Compound & Space group & Case & Method & Remark & Result \\
\hline
bare (0001)-oriented titanium surface & - & surface Ti atom (bonded to H and 9 Ti; level with the adsorbate-free surface's top heavy atom; one of 2 alike) beside reacted MeOH (split into CH3O (on Ti) and H (on Ti)), coverage 0.84 per nm² & r2SCAN ΔSCF on r2SCAN+rVV10 geometries & its lab check passed, but had no case like this; other products may be lower & Ti 2p3/2 core-level binding energy (CLBE, Fermi-level reference, aligned to one measured peak) 453.66 eV; ΔBE(Ti 2p3/2) vs. the substrate peak -0.07 eV; initial-state contribution to the Ti 2p3/2 core-level shift relative to the substrate peak 0.07 eV; Ti 2p3/2 core-level shift from the substrate line (final-state part only) -0.14 eV \\
V_Si near the SiO$_2$/4H-SiC(11$\bar{2}$0) interface & - & 3.8 Å into the 4H-SiC from interface 1, at a site bonded to 4 C, Fermi level at the VBM of 4H-SiC, against Si & HISS & one site in one model; not checked against measurements & ΔE$_f$, charge state -1 9.93 eV; ΔE$_f$, charge state -2 12.79 eV; ΔE$_f$, charge state -3 16.12 eV; ΔE$_f$, charge state -4 20.04 eV \\
ZnInGaO4 & R3m & Sr on Ga's site, ordered model, charge -1, no free-carrier scattering, 1e20 defects/cm³ & r2SCAN + T-matrix and Boltzmann transport & this method missed its lab check on dopants that give free carriers; the real, disordered material conducts heat much less well & mean inverse phonon lifetime at 0.5 THz from the defect mass difference alone 0.00039 ns⁻¹; mean inverse phonon lifetime at 1 THz from the defect mass difference alone 0.0065 ns⁻¹; mean inverse phonon lifetime at 1.5 THz from the defect mass difference alone 0.039 ns⁻¹; mean inverse phonon lifetime at 2 THz from the defect mass difference alone 0.11 ns⁻¹; mean inverse phonon lifetime at 3 THz from the defect mass difference alone 0.21 ns⁻¹; mean inverse phonon lifetime at 4 THz from the defect mass difference alone 2.0 ns⁻¹ \\
NH$_2$-functionalized α-cristobalite SiO$_2$(101) (4.9 groups/nm²) & - & surface N atom (bonded to 3 H and Si; donating an H bond to Br, donating an H bond to N; 0.1 Å below the adsorbate-free surface's top heavy atom) beside reacted HBr (split into Br (with no bond to the surface) and H (on N)), coverage 0.61 per nm² & HSE06 ΔSCF on r2SCAN+rVV10 geometries & its lab check passed, but had no case like this; one of several forms of this termination; the surface is metastable, as it has a lower form; other products may be lower & N 1s core ionization energy (relative to the vacuum level of the surface with no adsorbate, calibrated using one experimental peak) 404.96 eV \\